Computed values

[HSE06 on r2SCAN+rVV10 geometries] La dopant on the Hf site at the 180° (010) domain wall in orthorhombic Pca2_1 HfO2, tetragonal pattern not reversed, polar layers in register, biaxially strained +1% across the polar axis, charge -1, defect at (0, 0, 0) of the non-polar parent's unit cell, 53 Å² of wall per defect, wall moves with O kept in its cation tetrahedron (remark: not checked against measurements): domain-wall motion barrier without the defect, for the same wall area = 0.318 eV
[r2SCAN on r2SCAN+rVV10 geometries] Zr_Al at the 180° (21-30) domain wall in wurtzite AlN, kinked IDB*, kink spacing 2½ cells, migrating by kink motion, charge state +1, one defect per 123 Å² of wall (remark: not checked against measurements): domain-wall motion barrier without the defect, for the same wall area = 1.519 eV
[r2SCAN on r2SCAN+rVV10 geometries] Ce dopant on the Hf site at the 180° (010) domain wall in orthorhombic Pca2_1 Hf0.5Zr0.5O2, wall preserving the tetragonal pattern and polar-layer registry, alternating cation layers stacked along c, defect of charge 0 at (0, 0, 0) in the nonpolar parent cell, one per 53 Å² of wall, oxygen shifting only within its metal tetrahedron as the wall advances (remark: not checked against measurements): domain-wall motion barrier without the defect, for the same wall area = 0.158 eV
[r2SCAN on r2SCAN+rVV10 geometries] Ba_Al at the 180° (11-20) domain wall in wurtzite AlN, armchair inversion domain wall, charge state q = -1, areal defect density 1/(107 Å²), flat-wall motion (remark: not checked against measurements): domain-wall motion barrier without the defect, for the same wall area = 2.048 eV
[PBEsol on r2SCAN+rVV10 geometries] gadolinium replacing hafnium paired with a vacancy of oxygen at the 180-degree domain wall on (100) in polar orthorhombic (Pca21) HfO2, tetragonal pattern reversed, polar layers in register, charge +1, defect at (0, 0, 0) and (0.25, -0.25, 0.25) in the non-polar parent cell, 3-fold O site, one defect per 51 Å² of wall, wall moving with O crossing the cation plane (remark: not checked against measurements): domain-wall motion barrier without the defect, for the same wall area = 0.103 eV
[LDA on r2SCAN+rVV10 geometries] Na in place of Zn at the 180° domain wall on (21-30) in wurtzite ZnO, an IDB* with a kink every 2½ cells, whose step moves those kinks, charge -1, one defect per 89 Å² of wall (remark: not checked against measurements): domain-wall motion barrier without the defect, for the same wall area = 0.524 eV